DFT results

amorphous phase of InGaZnO4 (270 K/ps quench), O atom (bonded to 1 In and 2 Ga; 2.51 Å from the defect) at an O vacancy holding one H (charge -1; as H on metal; the missing O was bonded to 2 In, 1 Ga and 1 Zn; nearest metals Zn at 1.8 Å, In at 1.8 Å, Ga at 1.9 Å, In at 2.7 Å and Ga at 3.3 Å) by DFT-r2SCAN (remark: such values missed their lab check; a learned potential made the glass; it may ionize in a larger cell; metals trap two of the electrons, and in HSE06 such forms are almost never as stable as charge +1; includes a lasting rearrangement of the glass; the sign means little, as η is near 1) => quadrupole coupling C_Q of ¹⁷O -4.73 MHz, field-gradient asymmetry η 0.99
In-Ga-Zn oxide (amorphous, 5:1:3 metal atomic ratio), O atom (bonded to 3 In and 1 Zn; 2.41 Å from the defect) at interstitial H (charge -1; as H on metal; nearest metals In at 1.9 Å, In at 1.9 Å, In at 2.5 Å, In at 2.8 Å and Zn at 3.3 Å) by HSE06 on r²SCAN geometries (remark: such values missed their lab check; a learned potential made the glass; usually not the lowest form at this charge) => quadrupole coupling C_Q of ¹⁷O 3.35 MHz